DFT results

crystal	space group	system	theory	result	lab value
trigonal Na3AsP2H18	P-3m1	under biaxial strain of -1.5% in the (10-10) plane	GGA-PBE	lattice constant c 5.998 Å; density 1.695 g/cm³; mean distance to the nearest neighbour 1.655 Å; shortest distance from As to its first shell of neighbours 1.633 Å; longest distance from As to its first shell of neighbours 1.634 Å	-
rhombohedral ordered In0.5Ga1.5O3	R3	+2% biaxial strain in (0001), no Poisson relaxation	GGA-PBEsol	calculated band gap 1.72 eV	In0.5Ga1.5O3 (alloy): band gap 4.55 eV (PLD film)